Interstitial Ti in 4H-SiC (P63mc) (4H polytype, charge +3, spin 1/2, about Cs symmetry, nucleus: C with 4 Si at 1.84 to 1.89 Å, 3.92 Å from the atom with the most spin) was studied in HSE06, where its ¹³C hyperfine tensor eigenvalue with the smallest absolute value equals 9.54 MHz, its ¹³C hyperfine tensor eigenvalue with the second-largest absolute value equals 9.59 MHz, its A(¹³C) principal value (largest in magnitude) equals 13.4 MHz and its core-polarization correction to the ¹³C Fermi-contact hyperfine coupling equals -0.92 MHz.